Calculated properties

Mn₆CoPt (P4/mmm), V_Mn⁰ center (next to 2 Co, 8 Mn and 2 Pt), 32-atom host supercell, chemical potentials taken from the elemental phases; BEEF-vdW (remark: doubtful: it includes the strain energy of another functional's geometry); E_f: -1.83 eV
Hf₂ZrNbS₈ (Pm), V_S⁰ center (site 5 of 8), 24-atom host supercell, chemical potentials taken from the elemental phases; LDA (remark: doubtful: it includes the strain energy of another functional's geometry); E_f: 3.90 eV
TiSn4S9Se (P1), neutral S vacancy (site 6 of 9), 30-atom cell, from the pure elements; rVV10; E_f: 1.54 eV
Y4AuAsSe2 (P2/m), neutral Y vacancy (next to 2 As, 1 Au and 3 Se), 32-atom cell, from the pure elements; r2SCAN; E_f: 2.87 eV